First-principles data

[DFT (PBEsol)] NaCl, in the unit cell of NaBr: static dielectric constant κ = 12; vs observed: unstrained NaCl (rocksalt, Fm-3m): static permittivity = 5.9 (at 1 kHz)
[vdW-DF2] hexagonal SnZnS2 (P-6m2): E_form = -0.7 eV/atom
[SCAN] AuCu3-type ScIn3 (Pm-3m), -1.5% biaxial strain in the (111) plane: DOS near EF (about ±0.2 eV) = 0.464 states/eV per atom
[PBE+D3(BJ)] rhombohedral LuAlO3 (R3c): relative energy vs. the R-3c polymorph = -0.59 meV/atom